First-principles data

With r2SCAN+rVV10, we obtain for the reaction Cl* + H* → HCl(g) (recombinative desorption) at the two atoms of one dimer (Si-Cl and Si-H) on otherwise clean Si(001)-2×1, calculated in a cell of four dimers (lateral cell area of 1.18 nm²) a difference in zero-point energy between the separated products and the reactant state (products minus reactant) of -0.08 eV. With r2SCAN+rVV10, we obtain for the reaction SiH2Cl* → SiHCl* + H* (decomposition of an adsorbed fragment; the group's H moves to a surface Si atom that is three or more bonds from its site, and its Si atom bonds to a surface Ge atom that is two bonds from its site) at the two atoms of one dimer (Si-SiH2Cl and Si-Cl) on otherwise clean Si(001)-2×1 with one Ge atom in the nearest like top site not bonded to the site (lateral cell area of 2.36 nm²) (remark: a bare dimer is flat rather than buckled in some state) a difference in zero-point energy between products and reactants (products minus reactants) of 0.00 eV. Calculations on the etch step SOCl2(g) → Cl (on 1 Hf) + SOCl (on 2 Hf and 1 O) (SOCl2 breaking its S-Cl bond) on pristine monoclinic HfO₂(1̄11) (A = 1.31 nm² per surface cell) with r2SCAN+rVV10 yield a zero-point correction to ΔE_r, infinitely separated reactants to product of 0.04 eV.